DFT results

compound & symmetry & case & functional & result \\
\hline
Mg$_{2}$S$_{2}$SeTeZn$_{2}$ & P1 & periodic 2/2 multilayer & DFT-PBE & direction-averaged hole mass m$_{h}$ (harmonic mean) 0.438 m_0 \\
B$_{4}$CoFeNi$_{2}$ & Pmm2 & periodic 1/1 multilayer & DFT (LDA) & average volume per atom 7.6 Å³/atom \\